Computed values

When Cd3Zn3C2Te2 (Cmm2) is calculated with DFT (LDA), the density of states within about 0.2 eV of the Fermi level is 0.247 states/eV per atom.